First-principles data

PBE+D3(BJ) gives W$_{2}$MoS$_{3}$Se$_{3}$ (Cm) (-1.5% isotropic strain within the (001) plane) a largest S–ligand distance in the first coordination shell of 2.409 Å and an out-of-plane strain normal to (001) of 0.881 %.
GGA-PBEsol gives silver chromium disulfide (C2/m) (+1.2% isotropic strain within the (001) plane) a largest S–ligand distance in the first coordination shell of 2.362 Å and an out-of-plane strain normal to (001) of -1.328 %.
GGA-PBE gives Ta$_{3}$S$_{2}$ (Aem2) (-1.5% isotropic strain within the (100) plane) a largest S–ligand distance in the first coordination shell of 2.553 Å and an out-of-plane strain normal to (100) of 0.797 %.
PBE+D3(BJ) predicts that NbW3S8 (Pmm2) (+1.2% uniaxial strain along [001]) has a largest S–ligand distance in the first coordination shell of 2.461 Å and an average transverse strain of -0.183 %.
rev-vdW-DF2 predicts that MnPS3 (C2/m) (+1% biaxial strain in the (001) plane) has a largest S–ligand distance in the first coordination shell of 2.050 Å and an out-of-plane strain normal to (001) of -0.399 %.
PBE+D3(BJ) gives W$_{3}$MoS$_{8}$ (Imm2) (uniaxially strained by -2% along [100]) a largest S–ligand distance in the first coordination shell of 2.413 Å and an average transverse strain of 0.333 %.
PBE+D3(BJ) gives W$_{3}$MoS$_{4}$Se$_{4}$ (Cm) (+0.8% isotropic strain within the (100) plane) a largest S–ligand distance in the first coordination shell of 2.413 Å and an out-of-plane strain normal to (100) of -0.288 %.
GGA-PBEsol predicts that LiCo$_{2}$S$_{2}$O$_{2}$ (Cm) (+1.6% isotropic strain within the (001) plane) has a largest S–ligand distance in the first coordination shell of 2.420 Å and an out-of-plane strain normal to (001) of -1.717 %.
GGA-PBE predicts that Cd$_{7}$S$_{3}$Se$_{2}$Te$_{2}$ (Imm2) (-1% isotropic strain within the (010) plane) has a largest S–ligand distance in the first coordination shell of 2.600 Å and an out-of-plane strain normal to (010) of 0.930 %.
GGA-PBEsol predicts that Mg5HgSTe2Se3 (Cm) (-2.4% biaxial strain in the (100) plane) has a largest S–ligand distance in the first coordination shell of 2.495 Å and an out-of-plane strain normal to (100) of 2.851 %.
PBE+D3(BJ) gives Zr$_{2}$Sn$_{2}$SSe$_{7}$ (Cm) (-1.5% isotropic strain within the (100) plane) a largest S–ligand distance in the first coordination shell of 2.775 Å and an out-of-plane strain normal to (100) of 1.821 %.
GGA-PBE gives SnWS$_{4}$ (Imma) a largest S–ligand distance in the first coordination shell of 2.684 Å.
PBE+D3(BJ) predicts that InVS2Se2 (Cm, #8) (+1.5% uniaxial strain along [001]) has a largest S–ligand distance in the first coordination shell of 2.705 Å and an average transverse strain of -0.312 %.
r²SCAN predicts that CuTaS$_{3}$ (Pnma) has a largest S–ligand distance in the first coordination shell of 2.749 Å.
r²SCAN+rVV10 predicts that Ge2SSe (Pm) (+3% biaxial strain in the (001) plane) has a largest S–ligand distance in the first coordination shell of 2.482 Å and an out-of-plane strain normal to (001) of -1.773 %.
PBE+D3(BJ) gives In$_{2}$SeS (Pm) (-2.4% isotropic strain within the (001) plane) a largest S–ligand distance in the first coordination shell of 2.532 Å and an out-of-plane strain normal to (001) of 1.806 %.
PBE+D3(BJ) predicts that TaMo3S6Se2 (Pm) (-2% biaxial strain in the (001) plane) has a largest S–ligand distance in the first coordination shell of 2.421 Å and an out-of-plane strain normal to (001) of 0.815 %.
rev-vdW-DF2 predicts that ottemannite ditin trisulfide (Pnma) has a largest S–ligand distance in the first coordination shell of 2.795 Å.
PBE+D3(BJ) predicts that MoCrO5S (Pm) (-0.5% biaxial strain in the (001) plane) has a largest S–ligand distance in the first coordination shell of 1.998 Å and an out-of-plane strain normal to (001) of 0.384 %.